[ωB97M-V/SMD//B3LYP-D4 with no outer waters] [WO₂F₂(OH)₂]³⁻ in aqueous solution, six-coordinate octahedral, total spin 1/2: intrinsic atomic orbital charge on W = 1.85 e, mean intrinsic atomic orbital charge per F ligand = -0.75 e, mean intrinsic atomic orbital charge per hydroxide ligand = -0.64 e, mean intrinsic atomic orbital charge per oxo ligand = -1.04 e, intrinsic atomic orbital charge on the most positive H = 0.362 e, spin population on W = 0.85
[PBEsol ΔSCF on HSE06+D3(BJ) geometries] amorphous HfO₂/monolayer MoS₂ stack, O atom (bonded to 1 H at 0.96 Å and 2 Hf at 2.10 to 2.16 Å; bonded to the added H; 1.1 Å into the amorphous HfO2 from the interface) at Cl on S's site with added H (charge 0; spin moment 2 μB; 0.5 Å into the monolayer MoS2 from the interface) in a stack (remark: atoms' shifts narrowly missed their lab check; one small model of the interface): initial-state part of the O 1s shift (relative to the same atom without the defect) = 1.68 eV, final-state (screening) part of the O 1s shift (relative to the same atom without the defect) = 0.75 eV
[r²SCAN+rVV10] amorphous Al₂O₃ with no adsorbates or capping groups, etch step SF4(g) → F (on 1 Al) + SF3 (on 1 O) (SF4 breaking its S-F bond), supercell cross-section 1.11 nm² (remark: one patch of a glass that a learned potential made; charges from the smooth valence density): total Bader charge of the atoms that came from the gas (with the products adsorbed) = -0.32 e
[HSE06 on r²SCAN geometries] added Al atom in a-Ge₂As₃Se₅, E_F at midgap (remark: not checked against measurements; a learned potential made the glass; the guest binds to a flaw of the glass in some cells): most stable charge state = 1 e
[hybrid DFT (HSE06)] a Ga dangling bond (backed by three N) with added Br near the interface of SiO2 on the polar faces of GaN, 0.7 Å into the GaN from interface 1, the Ga face, (0001), of GaN against SiO2 (remark: one site in one model; the site was built around H, so may be tight; a lower structure may be missing; the passivant also bonds to other atoms; a nearby site is lower; a lower state of another sort isn't counted; not checked against measurements): binding energy (positive if bound) relative to a free Br atom (charge +1 before and after) = 0.46 eV
[DFT (r2SCAN)] Nb (niobium) (Im3̄m, No. 229), stretched along [111], otherwise unconstrained: transverse strain (perpendicular to the load and to [1-10], at 25% tensile strain) = -6.8 %, transverse strain (perpendicular to the load and to [1-10], at 27.5% tensile strain) = -7.2 %
[optB88-vdW//rev-vdW-DF2] reaction SiH3N(CH3)2* → N(CH3)2* + SiH3* on Si-terminated PtSi(011) (axes b < a < c) precovered with 3.8 N(CH3)2 per nm², cell cross-section 1.58 nm^2 (remark: the same calculation in rev-vdW-DF2 missed its lab check on clean surfaces' barriers; any barrier to entering the layer is left out): energy of the transition state relative to the gas-phase reactant = 0.00 eV
[DFT (PBEsol)] H-saturated Si(100)-2×1 (two H per dimer, one on each Si), band of the Si-H stretch of SiH bonded to three Si (4 modes per cell) at the reacting site before the step Si-H* + Hf(OMe)4 → Si-Hf(OMe)3* + MeOH, supercell cross-section 1.2 nm²: harmonic wavenumber (intensity-weighted mean) = 2097 cm-1
[binary-encounter-Bethe (BEB) theory on G0W0 levels//ωB97X-D3(BJ)] gaseous ReBr4, name: rhenium tetrabromide (remark: not checked against measurements): electron-impact ionization rate coefficient (Maxwellian electrons, kT = 2 eV) = 8.6e-16 m³/s, electron-impact ionization rate coefficient (Maxwellian electrons, kT = 3 eV) = 6.6e-15 m³/s, electron-impact ionization rate coefficient (Maxwellian electrons, kT = 5 eV) = 4e-14 m³/s, electron-impact ionization rate coefficient (Maxwellian electrons, kT = 10 eV) = 1.9e-13 m³/s
[harmonic transition-state theory on RPBE//rev-vdW-DF2] the reaction TiBr4* → TiBr3* + Br* on Si-terminated C54-TiSi2(111) precovered with 5.9 I per nm², 1.36 nm² cell (remark: the layer has a lower arrangement that the search missed; the layer rearranges into a higher form than its reference, and a lower one may exist; only an estimate, as no saddle converged; may be too fast, as any rise to the separated fragments isn't counted; the reactant is unbound in this method, so this means little): log10 of the forward rate constant in s⁻¹ (200 °C) = 6.6, log10 of the forward rate constant in s⁻¹ (300 °C) = 7.6, log10 of the forward rate constant in s⁻¹ (400 °C) = 8.3
[r²SCAN+rVV10] Ruddlesden-Popper phase Sr₄Ti₃O₁₀ with 1 La-for-Sr and 1 Na-for-Sr substitutions per 2 formula units, lowest-energy configuration found, zero stress, space group P1 (remark: not checked against measurements; the Ruddlesden-Popper cell can't hold tilts that may lower it): mean bond length of Ti = 1.945 Å, shortest bond of Ti = 1.837 Å, effective coordination number of Ti = 5.9, largest displacement of Ti from its ideal site = 0.16 Å, largest displacement of O from its ideal site = 0.32 Å
[DFT (r2SCAN)] amorphous In-Ga mixed oxide with a molar In-to-Ga ratio of 2:1, In atom (bonded to 5 O; 3.86 Å from the defect) at an O vacancy (charge 0; the missing O was bonded to 4 In; nearest metals In at 1.8 Å, In at 2.1 Å, In at 2.3 Å, In at 2.7 Å and Ga at 3.7 Å) (remark: not checked against measurements; a learned potential made the glass; with the core hole its sign may differ): initial-state In 1s binding-energy shift (relative to its element's mean in the defect-free film) = -0.06 eV, initial-state In 1s binding-energy shift (relative to the same atom without the defect) = -0.17 eV
[LAK on r²SCAN geometries] amorphous In-Ga-Zn oxide (In:Ga:Zn = 5:1:6), Zn atom (bonded to 4 O; 2.24 Å from the defect) at an O vacancy (charge +2; the missing O was bonded to 1 In, 1 Ga and 2 Zn; nearest metals Zn at 1.9 Å, Zn at 2.2 Å, Ga at 2.4 Å, In at 2.6 Å and Zn at 3.1 Å) (remark: such values missed their lab check; a learned potential made the glass): quadrupole coupling C_Q of ⁶⁷Zn = 45.3 MHz
[DFT (r2SCAN)] ZB indium phosphide, silver incorporated on the indium sublattice, most favourable atomic arrangement for each defect charge: relaxation volume (charge -2, Fermi level at the valence band top) = -4.5 Å³, relaxation volume (charge -2, Fermi level at the conduction band bottom) = -31.9 Å³, slope of the formation energy with tensile biaxial strain in the (001) plane (charge -2, Fermi level at the valence band top) = 17 meV/%, slope of the formation energy with tensile strain under uniaxial stress along [110] (charge -2, Fermi level at the valence band top) = 9 meV/%
[HSE06 ΔSCF on r²SCAN+rVV10 geometries] bare Si₀.₅Ge₀.₅(100) in the p(2×2) buckled-dimer reconstruction, Si atom (in F3Si; bonded to 3 F, and to Ge of the surface) of reacted SiF4 (split into F3Si (on Ge) and F (on Si)), surface coverage 0.82 nm⁻² (remark: its lab check passed, but had no case like this; one random arrangement of the alloy; other products may be lower): core-level Si 2p3/2 binding energy (from the vacuum level of the adsorbate-free surface, calibrated to one measured line) = 107.89 eV, core-level Si 2p3/2 binding-energy shift (relative to the substrate's own line) = 3.66 eV
[HSE06-D3(BJ)//r²SCAN+rVV10] α-cristobalite SiO2(101) with 4.9 single silanols per nm², reaction O-Si(OEt)3* + H2 → O-SiH(OEt)2* + EtOH (co-reactant's ligand exchange; following O-H* + Si(OEt)4 → O-Si(OEt)3* + EtOH; the grafted Si is bonded to one O of the surface), 1.63 nm² cell: lowest unoccupied level of the slab (after the step, with any gaseous product gone, relative to vacuum) = -0.76 eV
[LAK on r²SCAN geometries] amorphous InGaZnO₄ quenched at 270 K/ps, O atom (bonded to 2 In and 1 Zn; 3.93 Å from the defect) at interstitial H (charge +1; as a hydroxyl; nearest metals Zn at 2.3 Å, Zn at 2.6 Å, In at 2.7 Å, Ga at 2.7 Å and Zn at 2.7 Å) (remark: such values missed their lab check; a learned potential made the glass): quadrupole coupling C_Q of ¹⁷O = 2.29 MHz
[RPBE//rev-vdW-DF2] cod adlayer on Rh(100), 1.16 nm² cell, cod: 1,5-cyclooctadiene (remark: not checked against measurements; a forced packing, past saturation): mean adsorption energy per adsorbate (negative if bound) (4.3 per nm²) = 2.01 eV
[r²SCAN+rVV10 on rev-vdW-DF2 geometries] bare rutile GeO2(110), ordered monolayer of the alcohol C10H5F17O (R-OH → RO* + H*, R = 1H,1H,2H,2H-perfluorodecyl, H* on a surface anion), 2.24 molecules per nm², 2 per cell (remark: this kind of calculation missed its lab check; sensitive to the slab's thickness; such changes were mostly too negative): change in work function on coating (the step in the vacuum level, with no band bending) = -0.70 eV
[RPBE//r²SCAN+rVV10] pristine monoclinic ZrO₂(1̄11), reaction Zr(OiPr)4* + 4 H* (on O) → Zr vacancy holding 4 H + Zr(OiPr)4(g) at a top Zr atom (originally bonded to 6 O), 1.33 nm^2 surface supercell (remark: not checked against measurements; a state may be metastable; the last uptake includes an O atom's return to its site): desorption energy of the etch product = 0.13 eV
[optB86b-vdW on r²SCAN geometries] W (tungsten) (Pm3̄n, No. 223), Pdᵢ migration (remark: not checked against measurements): solution energy at the highest saddle (against bulk Pd) = 7.56 eV
[r²SCAN on HSE06 geometries] wurtzite aluminum nitride, boron incorporated on the aluminum sublattice paired with interstitial nitrogen, charge +1, spin 1, about Cs symmetry, nucleus: N with 1 B at 1.61 Å and 3 Al at 1.90 to 1.96 Å, 2.45 Å from the atom with the most spin, mean of 2 alike (remark: the ground state is unsure): quadrupole coupling eQVzz/h of ¹⁴N = 1.42 MHz, net spin on the atom (in its Voronoi cell) = 0.045 electrons
[LAK on r²SCAN geometries] amorphous indium gallium zinc oxide with an atomic ratio of In:Ga:Zn = 1:3:6, O atom (bonded to 1 In, 1 Ga and 1 Zn; 3.46 Å from the defect) at interstitial H (charge -1; as a hydroxyl; nearest metals Zn at 2.3 Å, Zn at 2.3 Å, Zn at 2.6 Å, Zn at 2.7 Å and In at 2.8 Å) (remark: such values missed their lab check; a learned potential made the glass; metals trap two of the electrons, and in HSE06 such forms are almost never as stable as charge +1): quadrupole coupling C_Q of ¹⁷O = 4.32 MHz
[LAK on r²SCAN geometries] amorphous In-Ga mixed oxide with a molar In-to-Ga ratio of 1:2, O atom (bonded to 2 In and 2 Ga; 2.88 Å from the defect) at an O vacancy holding two H (charge 0; as two H on metals; the missing O was bonded to 2 Ga; nearest metals Ga at 1.7 Å, Ga at 1.9 Å, Ga at 2.6 Å, In at 3.4 Å and In at 3.5 Å) (remark: such values missed their lab check; a learned potential made the glass; includes a lasting rearrangement of the glass; the sign means little, as η is near 1): quadrupole coupling C_Q of ¹⁷O = -2.47 MHz